DFT results

A neutral Pt vacancy in La3Pt2Zn2Ge4 [Immm] (Pt-rich) was studied in r2SCAN, where its unrelaxed formation energy equals 2.33 eV and its change of net moment equals 0.0 μB.
Within r2SCAN, a neutral vacancy on the ruthenium sublattice in orthorhombic RuTe2 (under ruthenium-rich conditions) is found to have a unrelaxed formation energy of 2.11 eV.